Calculated properties

When Mg$_{5}$S$_{4}$Se (R3m) is calculated with PW91, the volume is 24 Å³/atom.

When TiWS$_{3}$Se (P3m1) is calculated with LDA, the volume is 18 Å³/atom.